First-principles data

Within EAM (force field), intermetallic Co2Pt3Cu2 (R3m) is found to have a bulk modulus of 184 GPa. Within DFT-PBEsol, Al2CS (P-4m2) is found to have a bulk modulus of 118 GPa. Within DFT-r2SCAN, AgCdSbS4 (I-4) is found to have a bulk modulus of 26 GPa. HfZr2SiO8 (Immm) was studied in SevenNet-0+D3(BJ) (machine-learned potential), where its bulk modulus equals 205 GPa. Sc3CoGa3Ge2 (P-62m) was studied in MACE-MPA-0 (machine-learned potential), where its bulk modulus equals 99 GPa. intermetallic TaRuCoPt (Pmmm) was studied in SevenNet-0 (machine-learned potential), where its bulk modulus equals 252 GPa. Within DFT-r2SCAN, Li2SiSeO6 (R3) (in the Li2SiTeO6 lattice) is found to have a bulk modulus of 73 GPa. HfPt2Ni (I4/mmm) was studied in DFT-r2SCAN, where its bulk modulus equals 230 GPa. Within SevenNet-0+D3(BJ) (machine-learned potential), the indium bismuth arsenide In2BiAs (P-4m2) (in the In2BiSb lattice) is found to have a bulk modulus of 24 GPa. the rubidium thallium scandium sulfide RbTlSc2S4 (P-6m2) was studied in GAM, where its bulk modulus equals 47 GPa. La4AsSe7 (P-4m2) was studied in DFT-r2SCAN, where its bulk modulus equals 72 GPa. La2Pd4GeSb3 (P-4m2) was studied in SevenNet-0 (machine-learned potential), where its bulk modulus equals 98 GPa. Within DFT-PBEsol, B4NP2As (P3m1) is found to have a bulk modulus of 177 GPa. Within PET-OMat-S (machine-learned potential), AuSn2Bi (P4/mmm) is found to have a bulk modulus of 55 GPa. the tantalum palladium silicide TaPd5Si (P4/mmm) was studied in PET-OMat-S (machine-learned potential), where its bulk modulus equals 177 GPa. intermetallic ScHfBi (P4/nmm) was studied in PET-OMAD-S (machine-learned potential), where its bulk modulus equals 79 GPa.